Simulation summary

RPBE ΔSCF on r²SCAN+rVV10 geometries gives a surface W atom (bonded to 10 W, and to Al of the adsorbate; level with the adsorbate-free surface's top heavy atom; one of 4 alike) beside the adsorbed product of the step AlMe2* → AlMe* + Me* (earlier: AlMe3 monomer dissociates at its bond to Me) on bare W(110) (coverage 0.88 per nm²) (remark: its lab check passed, but had no case like this; the product may have lower forms) a core-level W 4f7/2 binding energy (from the Fermi level, calibrated to one measured line) of 30.96 eV and a core-level W 4f7/2 binding-energy shift (relative to the substrate's own line) of -0.43 eV. PBEsol ΔSCF on r²SCAN+rVV10 geometries predicts that a W atom (in a molecule with no bond to the surface; bonded to 6 Cl) of intact adsorbed WCl6 on a-SiO2 (4.1 OH/nm²) (coverage 0.69 × 10¹⁴ cm⁻²) (remark: its lab check passed, but had no case like this; one small patch, and a learned potential made the glass; the surface is metastable, as it has a lower form; its calibration, in a metal, may not carry over; less sure, as electrons probably drifted into a level that the hole pulls down; functionals disagree widely; less sure for a transition metal in a compound) has a core-level W 4f7/2 binding energy (from the vacuum level of the adsorbate-free surface, calibrated to one measured line) of 41.99 eV.